Compound	Functional	Remark	Migration barrier of the Mn_Cu–V_Cu complex in the [3-2-1] direction [eV]	Migration barrier of the Mn_Cu–V_Cu complex in the [14-5] direction [eV]
Mn diffusion along the Σ7 (111) twist grain boundary in fcc Cu	RPBE	the same calculation in r2SCAN missed its lab check	1.03	1.03